[r2SCAN] B4 Ta3 Ti1(110) surface [Pmm2]: E_surf = 3.43 J/m^2
[r2SCAN] Ba3 C3 Ir1 N3(11-20) surface [P63/m]: E_surf = 0.53 J/m^2
[r2SCAN+rVV10] Cu2 S3 Si1(100) surface [Cmc21]: E_surf = 0.42 J/m^2
[r2SCAN] Al1 Co2 Lu2(114) surface [Immm]: E_surf = 1.56 J/m^2
[LDA] Hf5 N2(112) surface [C2/c]: E_surf = 2.27 J/m^2
[r2SCAN] Ga1 In7 O12(011) surface [C2/c]: E_surf = 1.00 J/m^2
[r2SCAN] Au2 Eu1 Hg1(110) surface [Cmcm]: E_surf = 0.52 J/m^2
[r2SCAN] Hf1 Si1 Ti1(001) surface [I4/mmm]: E_surf = 2.02 J/m^2